At the LAK on r²SCAN geometries level, a Ga atom (bonded to 4 O; to 5 O without the defect; 3.67 Å from the defect) at an O vacancy (charge 0; the missing O was bonded to 4 Ga; nearest metals Ga at 2.0 Å, Ga at 2.1 Å, Ga at 2.3 Å, Ga at 2.3 Å and Ga at 3.1 Å) in glassy Ga₂O₃ (remark: such values missed their lab check; a learned potential made the glass) shows a NQCC C_Q for Ga-71 of 16.6 MHz.

According to LAK with a full core hole on r²SCAN geometries, a random O atom in amorphous In-Ga-O with In:Ga = 1:1 (non-defective) (remark: such values missed their lab check; a learned potential made the glass) has a mean O K-edge absorption onset over the 7 sites bonded to 3 In (cross-section threshold 0.25 Mb, 1 eV broadening, calibrated to the measured ZnO peak) of 531.38 eV, an average O K-edge NEXAFS onset energy (6 sites each bonded to 3 In and 1 Ga, 0.25 Mb cross-section criterion, 1 eV broadening, aligned using the experimental ZnO peak) of 532.07 eV, a mean O K-edge absorption onset over the 3 sites bonded to 4 In (cross-section threshold 0.25 Mb, 1 eV broadening, calibrated to the measured ZnO peak) of 531.74 eV, an average O K-edge NEXAFS onset energy (17 sites each bonded to 1 In and 2 Ga, 0.25 Mb cross-section criterion, 1 eV broadening, aligned using the experimental ZnO peak) of 532.30 eV, an O K-edge NEXAFS centroid position (528 to 548 eV, broadened by 1 eV, energy axis calibrated on the experimental ZnO peak, mean of 64 absorbing sites) of 538.52 eV and a lowest O K-edge XAS centroid among 64 sites (528–548 eV window, 1 eV broadening, aligned to the experimental peak of ZnO) of 537.81 eV.

At the r²SCAN ΔSCF on r²SCAN+rVV10 geometries level, a C atom (in a molecule with no bond to the surface; bonded to 3 H and O; one of 3 alike) of intact adsorbed SiPh(OMe)3 on (101)-oriented α-cristobalite SiO₂ with surface concentrations of 2.4 × 10¹⁴ OSi(CH3)3/cm² and 2.4 × 10¹⁴ OH/cm² (θ = 0.61 nm⁻²) (remark: its lab check passed, but had no case like this; one of several forms of this termination) shows an EB(C 1s) (adsorbate-free surface E_vac = 0, calibrated to one experimental line) of 291.38 eV.

According to ωB97M-V/SMD//B3LYP-D4, the transition state in the aqueous cleavage of the Si-O bond of Si(CH3)2-O in the ring Si(CH3)2O(SiH2O)2 (a cluster model of a low-k organosilicate) by HF with H3O⁺ (3 further explicit waters, etchant at 1 mol/L, its parts already together, direct path with no adduct; at this point: Si-F forms, Si-O breaks and 3 H transfers) has a WBI(Si–O_leaving) of 0.41, an IAO atomic charge at the Si centre of 1.68 e, a partial charge on the leaving oxygen from intrinsic atomic orbital analysis of -0.96 e and a WBI of the forming Si–F bond of 0.35.

According to HSE06, Y on Hf's site next to Zr on Hf's site in HfO2 (Pca21) (charge +1, spin 1, about C1 symmetry, nucleus: Zr with 7 O at 2.03 to 2.26 Å, part of the defect, 4.37 Å from the atom with the most spin) (remark: the electron may be partly the host's own; the isotropic part lacks core polarization) has a ⁹¹Zr dipolar hyperfine term T (A∥ = a_iso + 2T) of 0.07 MHz.

According to rev-vdW-DF2, an ordered monolayer of the carboxylic acid C5H10O2 (R-COOH → RCOO* + ½ H2, R = butyl) on bare ZrN(100) (4.77 molecules per nm², 1 per cell) (remark: this kind of calculation missed its lab check; such changes were mostly too negative) has an overlayer-induced change in work function ΔW of 0.13 eV.

According to HSE06 on r²SCAN geometries, Be on Si's site at the Frank partial of interstitial type in Si (Fd-3m) (Burgers vector 1/3⟨111⟩, line along ⟨110⟩, fault plane (111), core structure: 5/7 ring, with every atom fourfold, one defect per 15.4 Å of line) (remark: the same calculation in r2SCAN missed its lab check) has an Eb to the dislocation (Eb > 0 attractive), EF at midgap, q_core = 0, q_bulk = -2 of 1.30 eV, a segregation energy to the dislocation for charge state 0, sign chosen so that positive means attraction of 1.93 eV, a segregation energy to the dislocation for charge state -1, sign chosen so that positive means attraction of 0.99 eV and a segregation energy to the dislocation for charge state -2, sign chosen so that positive means attraction of 0.42 eV.

According to ωB97X-D3(BJ), the gas-phase reaction AlF₃ + PH₃ → Al(PH₂)F₂ + HF has a ΔS_rxn at 298 K and 1 bar of 12.1 J/(mol K) and a ΣZPE(products) − ΣZPE(reactants) of 0.6 kJ mol⁻¹.

According to r²SCAN ΔSCF on r²SCAN+rVV10 geometries, an N atom (in C6H17HfN2O; bonded to 2 C and Hf; one of 2 alike) of the adsorbed product of the step O-Hf(NEtMe)3* + H2O → O-Hf(NEtMe)2(OH)* + HNEtMe (earlier: Hf(NEtMe)4 binds at O-H and loses NEtMe as HNEtMe) on hydroxylated m-ZrO₂(001) at a bridging OH coverage of 7.5 nm⁻² (θ = 0.93 nm⁻²) (remark: its lab check passed, but had no case like this; the product may have lower forms) has an EB(N 1s) (adsorbate-free surface E_vac = 0, calibrated to one experimental line) of 402.14 eV.

According to HSE06, an O vacancy with added N near the interface of amorphous SiO2 on amorphous InGaZnO4 (model 2) (6.6 Å into the amorphous InGaZnO4 from interface 1) (remark: one site in one model; a nearby site is lower; a lower state of another sort isn't counted; a lower structure may be missing; the passivant doesn't stay bonded at the defect; includes a wider rearrangement of the stack; an unsure charge correction; not checked against measurements) has an energy gain on capture of a free N atom (positive if bound), Fermi level at the a-InGaZnO₄ valence band maximum of 8.78 eV.

According to HSE06-D3(BJ)//r²SCAN+rVV10, the ligand transfer F* + Si(CH3)4 → CH3* + SiF(CH3)3, which hands CH3 to a top In atom (originally bonded to 3 O and 3 F) on F-covered bixbyite In₂O₃(111) with 3.4 F atoms per nm² (lateral cell area of 1.78 nm²) (remark: r2SCAN+rVV10 missed its lab check on barriers; the reagent may bind far more strongly at the surface's O) has an Ea from the adsorbed state of 1.64 eV and an overall barrier including desorption (largest rise from any state to a later one) of 1.64 eV.

According to PBEsol + Kubo-Greenwood, randomly distributed substitutional Co on Ru sites in ruthenium (#194) (c = 3.1/100 per lattice site, FM starting guess, static ions, averaged over current directions, 1/ρ = 1/ρ_↑ + 1/ρ_↓) (remark: spin mixing could raise it; functionals differ widely on it) has a residual electrical resistivity of 3.1 micro-ohm cm and a residual resistivity per unit defect concentration of 0.99 μΩ cm per % of sites.

At the transition-state theory on rev-vdW-DF2//r²SCAN+rVV10 level, the reaction C(CH3)3* → H* + CH2C(CH3)2(g) (β-hydride elimination; the group's β H atom goes to a surface Sb atom that is bonded to its site) at two bonded surface atoms (Al-C(CH3)3 and bare Sb) on otherwise clean AlSb(110) (1.61 nm² cell) (remark: not checked against measurements; a lower path may exist) shows a log₁₀ of the first-order rate constant for barrier crossing at 400 °C, in s⁻¹ of 0.9, a log₁₀ of the first-order rate constant for barrier crossing at 550 °C, in s⁻¹ of 3.1 and a log₁₀ of the first-order rate constant for barrier crossing at 700 °C, in s⁻¹ of 4.7.

According to harmonic transition-state theory on rev-vdW-DF2, the reaction Rh(Me-amd)(CO)2* → Rh(Me-amd)(CO)* + CO* on Rh(111) precovered with 1.9 Me-amd per nm² (1.57 nm² cell, Me-amd: N,N'-dimethylacetamidinate) (remark: this method missed its lab check on clean surfaces' barriers; may be too fast, as any rise to the separated fragments isn't counted) has a log10 of the rate constant of the forward reaction in s⁻¹ at 200 °C of 9.8, a log10 of the rate constant of the forward reaction in s⁻¹ at 300 °C of 10.6, a log10 of the rate constant of the forward reaction in s⁻¹ at 400 °C of 11.1 and a log10 of the reactive sticking probability at 300 °C, assuming no blocking by the layer of 0.0.

According to HSE06 ΔSCF on r²SCAN geometries, an O atom (neighbours In at 2.08 Å (which has 5 O), In at 2.18 Å (5 O), In at 2.24 Å (6 O), In at 2.53 Å (6 O); 1.98 Å from the defect) at an O vacancy (charge +2; the missing O was bonded to 3 In; nearest metals In at 2.0 Å, In at 2.0 Å, In at 2.2 Å, In at 3.4 Å and In at 3.4 Å) in amorphous In-Zn-O with In:Zn = 2:1 (remark: not checked against measurements; a learned potential made the glass; without the cell's charged background, about 0.2 eV higher per unit of positive charge) has an EB(O 1s) − ⟨EB(O 1s, defect-free film)⟩ of 0.19 eV.

According to r²SCAN on r²SCAN+rVV10 geometries, a C atom (bonded to 3 H and Si; one of 2 alike) of intact adsorbed SiMe2Cl2 on clean (010) face of orthorhombic NiSi (Pnma, shortest axis b) (θ = 0.89 nm⁻²) (remark: the thin slab distorts; the surface is metastable, as it has a lower form; at best metastable, as a reacted form is lower; the hole is probably overscreened in this small cell) has a C Bader charge (core-hole state, incl. hole charge) of -1.46 e and a Bader electrons gained by the adsorbate upon core-hole creation (overestimates the charge transfer) of 0.31.